Simulation summary

According to r²SCAN, SnZn3MgSiO8 in R3m, No. 160 has a conduction-band effective mass of 0.29 m₀.